Calculated properties

adsorbed H<sub>2</sub>O on CH<sub>3</sub>-terminated amorphous SiO<sub>2</sub>, with 4.1 CH<sub>3</sub> per nm² bonded to surface Si, molecular adsorption, coverage 0.69 nm⁻² by RPA@PBEsol//r2SCAN+rVV10 (remark: not checked against measurements; one small patch, and a learned potential made the glass) → E<sub>ads</sub> (negative for stable adsorption) -0.30 eV